Computed values

formula, space group, theory, result
BaFeSn intermetallic, "P4/nmm, No. 129", r2SCAN meta-GGA, "maximum local moment m_max 3.11 μ_B; magnetization 0.00 T; magnitude of the spin polarization at the Fermi level 0.00 %; lowest energy among non-FM spin configurations, referenced to FM -172 meV per magnetic atom"
FeVB2O6, "R32, No. 155", r2SCAN+U, "maximum local moment m_max 4.05 μ_B; magnetization 0.00 T; lowest energy among non-FM spin configurations, referenced to FM -62 meV per magnetic atom"